First-principles data

- AlNTi in R3m: r2SCAN (remark: the magnetic order is undecided) largest atomic moment 0.15 μB, magnetisation 0.05 T, size of the spin polarisation at Fermi level 10 %, lead of parallel spins over the best other order -1 meV per magnetic atom
- Co2Mn2O10PV in C2: r²SCAN+U largest atomic moment 3.38 μB, magnetisation 0.00 T, lead of parallel spins over the best other order -3 meV per magnetic atom